DFT results

Task: estimate the HSE06 hybrid DFT result for Na$_2$AsF$_5$ (I4mm).
Answer: frequency of the lowest Γ-point optical mode (negative values denote imaginary frequencies) -92.25 cm^-1

Task: estimate the DFT (PBEsol) result for Ba$_2$ScO$_3$ (Immm) (+0.75% uniaxial strain along [001]).
Answer: frequency of the lowest Γ-point optical mode (negative values denote imaginary frequencies) 83.21 cm^-1

Task: estimate the revTPSS result for Li$_2$ThGeSe$_2$S$_2$ (P2/m).
Answer: effective mass of electrons 0.63 m_e

Q: What does RS-DDH give for Ca$_6$ZrO$_8$ (Fm$\bar{3}$m)?
A: The calculated minimum direct band gap is 6.866 eV.

Q: What does DFT (PBEsol) give for NaGeAs (R3m) (remark: doubtful: the gap is so narrow that the bands may be inverted)?
A: The effective mass of electrons is 0.24 m_e.

Task: estimate the AM05 result for Sc2GeSe (R-3m).
Answer: DOS within ~0.2 eV of E$_F$ 0.250 states/eV per atom and mean Fermi velocity ⟨v$_F$⟩ 5.094 10⁵ m/s

Q: What does DFT (PBEsol) give for Pb$_3$BeN$_2$O (P4/mmm)?
A: The cell volume per atom is 16.6 Å³ per atom.

Task: estimate the HSE06 hybrid DFT result for Ti$_3$VC$_2$Ga$_2$ (P3m1).
Answer: DOS within ~0.2 eV of E$_F$ 0.298 states/eV per atom